## bare amorphous InGaZnO4, surface Ga atom (bonded to 4 O, and to C of the adsorbate; 1.6 Å below the adsorbate-free surface's top heavy atom) beside intact adsorbed (3-dimethylaminopropyl)dimethylindium, coverage 0.86 per nm²
r²SCAN on r²SCAN+rVV10 geometries results
remark: one small patch, and a learned potential made the glass; partly dissociated, with a bond stretched by over 18%; at best metastable, as a reacted form is lower
Ga Bader charge (ground state): 1.72 e
Bader atomic charge q(Ga) in the core-hole final state, hole charge counted: 2.05 e

## cyclo[C(C(C)(CH))CHCHC(CH2)CHCH]* + O* → cyclo[C(C(C)2)CHCHC(CH2)CHCH]* + OH* on Ru(0001)
harmonic transition-state theory on optB88-vdW//rev-vdW-DF2 results
remark: the same calculation in rev-vdW-DF2 missed its lab check on barriers
log10 of the forward reaction rate per site in s⁻¹ at unit coverages and 200 °C: -2.7
log10 of the forward reaction rate per site in s⁻¹ at unit coverages and 300 °C: 0.1
log10 of the forward reaction rate per site in s⁻¹ at unit coverages and 400 °C: 2.1
log10 of the reverse rate constant in s⁻¹ at 300 °C, per site at unit coverages: 5.3

## SiHN(CH3)2(a) → N(CH3)2(a) + SiH(a) on the molybdenum (111) surface
harmonic transition-state theory on r²SCAN+rVV10//rev-vdW-DF2 results
remark: the same calculation in rev-vdW-DF2 missed its lab check on barriers
log₁₀ of the forward rate constant kf (s⁻¹) at 200 °C: 8.0
log₁₀ of the forward rate constant kf (s⁻¹) at 300 °C: 9.0
log₁₀ of the forward rate constant kf (s⁻¹) at 400 °C: 9.7
log10 of the reverse rate constant in s⁻¹ at 300 °C, per site at unit coverages: 5.2

## Dy-doped wurtzite GaN with Dy on 25% of cation sites, zero stress, one Ga36Dy12N48 SQS supercell, best unconstrained minimum-energy path found for switching 48 f.u.
r²SCAN+rVV10 results
remark: 4f levels left out
average volume per cation in the transition-state structure: 26.17 Å³
saddle-point c/a ratio: 1.604
calculated band gap (at the transition state): 1.8 eV

## dried amorphous SiO2 surface with strained, exposed Si and a free OH density of 1.4 nm⁻², C atom (bonded to O and 2 C; one of 2 alike) of intact adsorbed acetylacetone (enol), adsorbed at a surface density of 0.69 × 10¹⁴ per cm²
r²SCAN ΔSCF on r²SCAN+rVV10 geometries results
remark: not checked against measurements; one small patch, and a learned potential made the glass; the surface is metastable, as it has a lower form; at best metastable, as a reacted form is lower; less sure, as electrons probably drifted into a level that the hole pulls down
C 1s core-level shift relative to C bonded to O and 2 C in gas-phase Hacac (heavy-atom neighbors at 1.25, 1.43 and 1.50 Å): 0.96 eV
final-state (screening) part of the C 1s shift (relative to C bonded to O and 2 C in gaseous Hacac, 1.25, 1.43 and 1.50 Å from its heavy neighbours): -1.10 eV

## α-Al2O3 [R-3c], C on O's site next to Ga on Al's site, charge +2, C1 symmetry
RPBE at r²SCAN's lattice results
mean C–O distance (defect C to 2 O neighbours): 1.538 Å

## gas-phase reaction SiH3(NMe2) + HF → SiH3F + HNMe2
PBE0-D3(BJ) results
remark: not checked against measurements; the barrier from the reactants' complex may be much higher
single-step enthalpy of the transition state relative to separated reactants at 298 K: 0.0 kJ/mol
entropy of activation at 298 K and 1 bar (elementary step, from separated reactants): -155 J/(mol K)

## Cu_3 cluster on W(110) with a 1/2 ML (2×1) O overlayer in threefold hollows, prior to any reaction with the substrate
r²SCAN+rVV10 results
remark: this method missed its lab check
energy of the heaped or upright form less the flat-lying form: 0.99 eV

## HfCl4(ads) on clean Cu(100), molecular adsorption, coverage 0.99 nm⁻²
vdW-DF2 results
shortest Hf(adsorbate)-Cu(surface) bond length: 2.58 Å

## In-Ga-Zn oxide (amorphous, 2:3:1 metal atomic ratio), Ga atom (neighbours O at 1.83, 1.85 and 1.93 Å; nearest metal Ga at 2.89 Å; 1.81 Å from the defect) with the most spin in its sphere at an O vacancy holding one H (charge 0; as H on metal; the missing O was bonded to 1 In and 2 Ga; nearest metals Ga at 1.8 Å, Ga at 1.9 Å, In at 2.2 Å, Ga at 3.5 Å and Ga at 3.8 Å)
HSE06 on r²SCAN geometries results
remark: not checked against measurements; a learned potential made the glass; this method's Ga and In couplings were 30 to 70% too small in two measured radicals; the isotropic part lacks core polarization; this form is never the stable one in HSE06
⁶⁹Ga Fermi-contact hyperfine constant: 1474 MHz
principal ⁶⁹Ga hyperfine coupling constant of smallest magnitude: 1412 MHz
⁶⁹Ga hyperfine coupling Ayy (intermediate-magnitude principal value): 1414 MHz
gallium-69 principal hyperfine parameter A of largest magnitude: 1598 MHz

## a-HfO2 slab with 6.7 surface OH per nm², reaction TiCl4 → TiCl3* + Cl*, surface cell area 1.19 nm²
optB88-vdW//r²SCAN+rVV10 results
remark: r2SCAN+rVV10 missed its lab check on barriers; a lower path may exist; a proton moves first, over the path's highest saddle; includes a surface proton's move; one patch of a glass that a learned potential made; other bonds change too; the adsorbed molecule has a nearly broken bond
surface reaction barrier starting from the adsorbed state: 0.58 eV

## Si(111) slab with every first-layer Si terminated by a single CH3, O atom (in CO2; bonded to C) of reacted CO2 (turned into C2H3O2 (with CH3 from the slab, on Si)), adsorbed at a surface density of 0.87 × 10¹⁴ per cm²
PBEsol ΔSCF on r²SCAN+rVV10 geometries results
remark: other products may be lower; less sure, as electrons probably drifted into a level that the hole pulls down
oxygen 1s ionisation energy referred to the adsorbate-free surface's vacuum level after calibration against a single measured line: 535.75 eV

## 5-atom Cu cluster on β-Si3N4(0001) with 6.0 Si-H and 6.0 NH per nm², prior to any reaction with the substrate
r²SCAN+rVV10 results
remark: this method missed its lab check; rests on an intact structure that is metastable against reacting with the surface; the flat form may be barely stable, or a saddle; the flat form isn't level
energy of the heaped or upright form less the flat-lying form: -0.65 eV

## cubic O3Y2, Na hopping between interstitial positions, path: the lowest for long-range travel, charge +1
r2SCAN results
remark: a rival form or path lies close; not checked against measurements
lowest principal value of the migration dipole tensor, P_saddle − ⟨P_ground⟩ with the ground state averaged over its orientations (positive when it dilates the lattice): -3.2 eV
ΔP2 (ΔP1 ≤ ΔP2 ≤ ΔP3), principal values of the saddle-point elastic dipole minus the orientation-averaged ground-state dipole, positive = expansive: 6.3 eV
highest principal value of the activation elastic dipole tensor (saddle point minus orientation-averaged ground state, positive for expansion): 7.2 eV

## oxygen vacancy near the a-HfO2/a-In3GaZn2O8 interface, 6.3 Å into the amorphous In3GaZn2O8 from interface 2, total charge +1, reaction: H in the O vacancy → the vacancy + H on a nearby anion
r²SCAN + harmonic transition-state theory results
remark: one path at one site in one model; only H's modes are counted; no tunnelling; not checked against measurements
hydrogen-to-deuterium isotope effect on the forward reaction rate at 125 °C: 1.7
hydrogen-to-deuterium isotope effect on the forward reaction rate at 400 °C: 1.5

## bare RuAl(110), C atom (bonded to 3 H and Al) of intact adsorbed AlMeCl2, coverage 1.00 per nm²
r²SCAN on r²SCAN+rVV10 geometries results
remark: at best metastable, as a reacted form is lower
C Bader charge (ground state): -0.71 e
Bader atomic charge q(C) in the core-hole final state, hole charge counted: -1.38 e
increase in the adsorbate's Bader electron population with the core hole (an overestimate of the charge transfer): 0.58

## RhAl [Pm-3m], free-standing 0.63 nm thick (110) film, 3 atomic layers, with 8 Cl atoms/nm² adsorbed in an ordered layer on the top face, 300 K, current along [001]
PBEsol on rescaled r²SCAN geometries results
remark: not checked against measurements; the adsorbed atoms are so close that they probably repel and overlap
ballistic-limit G/W (chemical potential shift Δμ = -0.2 eV): 5.39 G₀/nm
ballistic-limit G/W (chemical potential shift Δμ = -0.1 eV): 5.70 G₀/nm
ballistic-limit G/W (chemical potential shift Δμ = +0.1 eV): 6.18 G₀/nm
ballistic-limit G/W (chemical potential shift Δμ = +0.2 eV): 5.84 G₀/nm

## Sb single atom on suspended monolayer h-BN containing a four-atom vacancy cluster (B + 3 nearest neighbours)
rev-vdW-DF2 on r²SCAN+rVV10 geometries results
remark: the same calculation in r2SCAN+rVV10 missed its lab check
binding energy at the global-minimum site with respect to the free atom, positive if bound: 1.71 eV
transition-state energy for penetration relative to the free atom: 0.86 eV
energy of the most strongly bound site measured from the adatom state on the pristine sheet: -1.54 eV
energy difference between the penetration transition state and an adatom on the pristine sheet, positive if the transition state is higher: 1.03 eV

## the reaction AlH3(N(CH3)3)* → AlH3* + N(CH3)3* on Al-terminated Al3Ti(110)
harmonic transition-state theory on rev-vdW-DF2 results
remark: this method missed its lab check on barriers
log₁₀ of the forward rate constant kf (s⁻¹) at 200 °C: 7.4
log₁₀ of the forward rate constant kf (s⁻¹) at 300 °C: 8.5
log₁₀ of the forward rate constant kf (s⁻¹) at 400 °C: 9.2
log10 of the reverse rate constant in s⁻¹ at 300 °C, per site at unit coverages: 6.9
log10 of the reaction probability per gas-surface collision at 300 °C: 0.0

## gas-phase dissociative electron attachment e⁻ + Si(NH2)(OMe)3 → Si(NH2)(OMe)2 + OCH3⁻
PBE0-D3(BJ)//ωB97X-D3(BJ) results
remark: not checked against measurements
thermodynamic threshold energy at 0 K: 3.60 eV

## gaseous Mg(OAc), name: (acetato)magnesium
binary-encounter-Bethe (BEB) theory on Hartree-Fock orbitals with an ωB97M-V threshold results
remark: not checked against measurements
peak total electron-impact ionisation cross-section: 9.45 Å²
electron energy at the peak of the ionisation cross section: 76 eV

## reaction [CH3][N]1[SiH]2[N]([CH3])[C]12[CH3]* → cyclo[C(CH3)N(CH3)SiHN(CH3)]* on Ir(111)
r²SCAN+rVV10//rev-vdW-DF2 results
remark: the same calculation in rev-vdW-DF2 missed its lab check; a pose with a barely broken bond is lower; it probably has a faster way to split; further bonds break past the saddle
activation barrier relative to the adsorbed reactant: 0.34 eV

## the reaction Al(CH3)3* → Al(CH3)2* + CH3* on Al-terminated θ-CuAl2(001) precovered with 5.5 Cl per nm², 1.46 nm² cell
r²SCAN+rVV10//rev-vdW-DF2 results
remark: the same calculation in rev-vdW-DF2 missed its lab check on clean surfaces' barriers; the surface itself rearranges; the layer rearranges into a higher form than its reference, and a lower one may exist
activation barrier relative to the adsorbed reactant: 0.83 eV
ETS − E(gas-phase reactant): -0.16 eV

## Pca2_1 ZrO2 (100) slab in vacuum (6 cation layers), polar axis: c, substitution: 3 O → 2 N, substitutions per face per cell: 1, cell area: 26 Å²
r²SCAN+rVV10 results
remark: not checked against measurements
mean d(M–N_4c) on the higher-E_vac face: 2.14 Å
mean Bader charge qB of nitrogen with 4 cation neighbours at the face where the vacuum level is higher: -1.66 e
mean d(M–O_2c) on the higher-E_vac face: 2.03 Å
mean Bader charge qB of oxygen with 2 cation neighbours at the face where the vacuum level is higher: -1.31 e
mean d(M–O_4c) on the higher-E_vac face: 2.24 Å
mean Bader charge qB of oxygen with 4 cation neighbours at the face where the vacuum level is higher: -1.38 e